DFT results

* Pb8Zn3F22 (P1): DFT-r2SCAN formation energy -2.57 eV/atom